HSE06-D3//r²SCAN+rVV10 run on NH adsorbed on OH-terminated amorphous SiO2 (4.1 OH nm⁻²), coverage 0.69 per nm², reacted: NH2 (with H from the surface, on O) (remark: the same calculation in r2SCAN+rVV10 missed its lab check; one small patch, and a learned potential made the glass; the surface is metastable, as it has a lower form; other products may be lower) finished: reactive adsorption energy from the gas (negative if exothermic) = -2.00 eV
RPBE-D3//r²SCAN+rVV10 run on ClF3 adsorbed on F-terminated Si(100)-(2×1) with one F per dimer atom, coverage 0.85 per nm², reacted: split into Cl (on Si) and 3 × F (on Si), 3 Cl-F bonds opened (remark: not checked against measurements; other products may be lower) finished: reactive adsorption energy from the gas (negative if exothermic) = -10.28 eV